Measurements on W (Im-3m) find a bulk modulus of 310 GPa (bcc). body-centered cubic wolfram was studied in PET-OMat-S (machine-learned potential), where its K_0 equals 293 GPa.
Within r2SCAN meta-GGA, Ga2Al2BP5 [R3m] is found to have a ΔE_f of -0.44 eV per atom.
Lu6TeO12 [R-3] was studied in r2SCAN meta-GGA, where its Debye temperature (elastic) equals 414.5 K.
β-tungsten oxide (W10O29) was studied in mBEEF, where its density of states N(E) averaged over approximately E_F ± 0.4 eV equals 0.112 states/eV per atom.